DFT results

Cu₃InRh₂O₆ (C2/m)
functional: GGA-PBEsol
transverse sound velocity vt of the polycrystalline aggregate: 2.415 km/s
Debye temperature from elastic constants: 352.9 K

SnPbGe₂CSi₃ (Pm)
functional: MACE-MPA-0 (machine-learned potential)
remark: doubtful: it relaxed to a cell whose proportions differ from the given one's by over 8%
transverse sound velocity vt of the polycrystalline aggregate: 1.643 km/s
Debye temperature from elastic constants: 197.0 K

AgGa2S3I (Cm)
functional: GGA-PBEsol
transverse sound velocity vt of the polycrystalline aggregate: 2.003 km/s
Debye temperature from elastic constants: 231.4 K

MgCdZn2Te3S (Cm)
functional: PET-OMAD-S (machine-learned potential)
transverse sound velocity vt of the polycrystalline aggregate: 1.879 km/s
Debye temperature from elastic constants: 206.2 K